Computed values

rev-vdW-DF2//r²SCAN+rVV10 predicts that tetrakis(dimethylamido)titanium adsorbed on a full inhibitor layer of butanethiol (bound by BuSH + OH* → C4H9S* + H2O; 2.7 per nm²) on amorphous TiO2 with 4.1 OH/nm² (1.46 nm² cell) (remark: not checked against measurements; one patch of a glass that a learned potential made) has a molecular E_ads, negative for exothermic adsorption of -1.33 eV.

LAK on r²SCAN geometries predicts that a Zn atom (bonded to 4 O; 2.57 Å from the defect) at an O vacancy holding one H (charge +1; as H on metal; the missing O was bonded to 2 Ga and 2 Zn; nearest metals Zn at 1.7 Å, Ga at 1.7 Å, Ga at 2.3 Å, Zn at 2.6 Å and Zn at 3.6 Å) in amorphous InGaZnO4 (remark: such values missed their lab check; a learned potential made the glass) has a zinc-67 quadrupolar coupling C_Q of -17.3 MHz.

r²SCAN+rVV10//rev-vdW-DF2 gives CH3C(CH)CH3 on Ir(111) (remark: the same calculation in rev-vdW-DF2 missed its lab check; some starts fell apart, so it may be short-lived) a ΔEf [CH4(g)/H2(g) reference] of 2.46 eV.

HSE06 + Boltzmann transport with a constant mean free path predicts that tungsten diarsenide (space group C2/m) (r2SCAN structure, axes b < c < a) (remark: the same calculation in r2SCAN missed its lab check; a component's sign depends on the scattering that is assumed; so anisotropic that a polycrystal's value can lie far from the mean) has a low-field ordinary Hall constant at 295 K, averaged over field directions (positive if hole-like) of -0.824 ×10⁻¹⁰ m³/C.

r²SCAN+rVV10 gives the band of the umbrella of CH3 bonded to N (2 modes per cell) at the reacting site after the step O-H* + Mo(NtBu)2(NMe2)2 → O-Mo(NtBu)2(NMe2)* + HNMe2 on α-cristobalite SiO2(101) with 4.9 single silanols per nm² (1.6 nm² cell) (remark: such values missed their lab check in r2SCAN+rVV10; the product may have lower forms) an intensity-weighted mean harmonic frequency of 1441 cm⁻¹ and a harmonic frequency of the deuterated isotopologue (D replacing H) of 1100 cm⁻¹.

r²SCAN-D4//PBE0-D3(BJ) predicts that the gas-phase reaction ZnH(vinyl) → ZnH + vinyl (remark: not checked against measurements) has a bond-breaking enthalpy at 298 K of 315.2 kJ mol⁻¹.

r²SCAN+rVV10 gives a free-standing (-101) film of 8 cation layers cut from monoclinic (P21/c) HfO2 (with 1 × (O added as a peroxide) on each face per 35 Å² cell) (remark: not checked against measurements) a σ_surf along the 5.18 Å cell vector (tension-positive convention) of 0.27 N/m, a surface stress perpendicular to the 5.18 Å cell edge (tensile positive) of 2.58 N/m and a magnitude of the surface shear stress along the 5.18 Å cell edge of 0.00 N/m.

DFT-r2SCAN predicts that an O atom (bonded to 3 Ga at 1.84 to 1.94 Å) in amorphous Ga2O3 (defect-free, quenched sample 2) (remark: such values missed their lab check; a learned potential made the glass) has a ¹⁷O C_Q of 5.34 MHz and an electric field gradient asymmetry parameter of 0.45.

PBE0-D3(BJ)//ωB97X-D3(BJ) gives dissociative ionization of gaseous Ru(CO)(N2) by electron impact to give Ru(N2) + CO⁺ + 2 e⁻ (remark: not checked against measurements) a thermochemical threshold at 0 K of 16.36 eV.

PW6B95-D3(BJ)//ωB97X-D3(BJ) predicts that the gas-phase addition MoO2Br2 + HCl → MoO(OH)Br2Cl (remark: not checked against measurements; part of the path wasn't followed, so the barrier may be higher) has an enthalpy of activation at 298 K (singlet pathway, from separated reactants) of 57.9 kJ mol⁻¹.

a collision-limit estimate on r²SCAN-D4//PBE0-D3(BJ) with Lindemann falloff gives the gas-phase reaction CH3CH(CH3)CHC(CH3)CH3 → CH3CHCHC(CH3)CH3 + CH3 (remark: not checked against measurements) a log k upper limit (base 10, k in s⁻¹) at 300 °C and 100 Pa N2 of -4.0.

transition-state theory on r²SCAN+rVV10 with RPBE's prefactor predicts that a single adatom of Mo on Co(0001) with one quarter of its top-layer sites taken by Pd (remark: not checked against measurements; functionals disagree on its spin; the added element's arrangement is assumed; the prefactor is assumed, and may be tenfold off) has an adatom-surface atom exchange rate per path at 25 °C of 7.5e-09 s⁻¹, an adatom-surface atom exchange rate per path at 100 °C of 0.00013 s⁻¹, an adatom-surface atom exchange rate per path at 250 °C of 8.4 s⁻¹ and an adatom-surface atom exchange rate per path at 400 °C of 4000 s⁻¹.